DFT results

| formula | system | method | remark | one-third of the trace of the ¹H hyperfine tensor [MHz] | smallest-magnitude eigenvalue of the ¹H hyperfine matrix [MHz] | A_mid(¹H) (hyperfine principal value of intermediate magnitude) [MHz] | ¹H HFCC (largest-magnitude principal component) [MHz] |
|---|---|---|---|---|---|---|---|
| low-density a-InGaZnO₄ (ρ = 5.24 g/cm³) | H atom (neighbours Ga at 1.71 Å (which has 2 O), Ga at 1.77 Å (3 O); nearest O at 2.70 and 2.72 Å) at an O vacancy holding one H (charge 0; as H on metal; the missing O was bonded to 2 Ga and 1 Zn; nearest metals Ga at 1.7 Å, Ga at 1.8 Å, Zn at 3.1 Å, Zn at 3.4 Å and In at 3.8 Å) | HSE06 on r2SCAN geometries | not checked against measurements; a learned potential made the glass; this form is never the stable one in HSE06 | 92 | 88.0 | 91.0 | 98.0 |